{"compound": "Sr₂MgNbO₆ (strontium magnesium niobium oxide)", "space_group": "C2/m", "system": "-1.5% biaxial strain in the (001) plane", "method": "vdW-DF-cx", "calculated bandgap [eV]": 0.00}
{"compound": "intermetallic TiCoCu₄", "space_group": "F-43m", "system": "on the lattice of ZrCoCu4", "method": "MS1", "calculated bandgap [eV]": 0.00}
{"compound": "Pb₄H₆Cl₁₀Si₄", "space_group": "P-1", "system": "at 3 GPa", "method": "HSE06+D3", "calculated bandgap [eV]": 2.74}
{"compound": "FeC4O4", "space_group": "Ibam", "system": "+2% uniaxial strain along [100], other dimensions held", "method": "MS-PBEl", "calculated bandgap [eV]": 2.61}
{"compound": "intermetallic Cr₄FeAl₅", "space_group": "P4/mmm", "method": "PBEsol", "calculated bandgap [eV]": 0.00}
{"compound": "SrO₂ (strontium peroxide)", "space_group": "Pa-3", "method": "r²SCAN", "calculated bandgap [eV]": 3.58}
{"compound": "SnSb₂Te₄", "space_group": "R-3m", "system": "at 1.5 GPa", "method": "HSEsol", "calculated bandgap [eV]": 0.28}
{"compound": "ordered Mg₀.₅Hg₀.₂₅Zn₀.₂₅S", "space_group": "Cm", "method": "DD-RSH-CAM", "calculated bandgap [eV]": 2.95}
{"compound": "C₁₈H₈N₄O₂", "space_group": "C2/m", "system": "at 1.5 GPa", "method": "rVV10", "calculated bandgap [eV]": 1.28}
{"compound": "ordered Sn₀.₅Ge₀.₅Se", "space_group": "R-3m", "method": "mBEEF", "remark": "doubtful: the cell isn't fully relaxed", "calculated bandgap [eV]": 0.00}
{"compound": "intermetallic Ca₂Pd₂Zn", "space_group": "Immm", "system": "+1.8% shear strain between [010] and [100]", "method": "HSE12", "calculated bandgap [eV]": 0.00}
{"compound": "ordered CaS₀.₅Se₀.₅", "space_group": "I-42d", "method": "PBEsol", "calculated bandgap [eV]": 3.14}
{"compound": "MgPbS2", "space_group": "Pmc21", "method": "SCAN", "calculated bandgap [eV]": 2.13}
{"compound": "Mg3Cd2ZnTe6", "space_group": "P-4m2", "system": "+1% uniaxial strain along [001]", "method": "HSE06", "calculated bandgap [eV]": 2.32}
{"compound": "beta-oxygen", "method": "HISS", "calculated bandgap [eV]": 5.41}
{"compound": "ordered CdSe₀.₂₅S₀.₇₅", "space_group": "Cmmm", "method": "HSE12", "calculated bandgap [eV]": 1.06}
{"compound": "NbSeS", "space_group": "P-3m1", "system": "P-3m1 order with 38% unlike pairs", "method": "LDA", "calculated bandgap [eV]": 0.00}
{"compound": "BeCuGaSe₃ (beryllium copper gallium selenide)", "space_group": "Cm", "system": "Cm order with 57% unlike pairs", "method": "M08-HX", "calculated bandgap [eV]": 3.65}
{"compound": "WNb2MoAs4", "space_group": "Pmm2", "method": "r²SCAN", "calculated bandgap [eV]": 0.00}
{"compound": "LiBaYICl5", "space_group": "P1", "method": "TASK", "calculated bandgap [eV]": 5.46}
{"compound": "C₁₆H₈F₆O₆S₂", "space_group": "P-1", "system": "at 6 GPa", "method": "HSE06+D3", "calculated bandgap [eV]": 2.30}
{"compound": "NbMo₂SiC₄", "space_group": "P3m1", "system": "P3m1 order with 10% unlike pairs", "method": "PBEsol", "calculated bandgap [eV]": 0.00}
{"compound": "Zn5SeTe4", "space_group": "I-4m2", "method": "WC", "calculated bandgap [eV]": 0.93}
{"compound": "HfTaSnTe₆ (hafnium tantalum tin telluride)", "space_group": "P3m1", "system": "+3% uniaxial strain along [11-20], other dimensions held", "method": "MVS", "calculated bandgap [eV]": 0.00}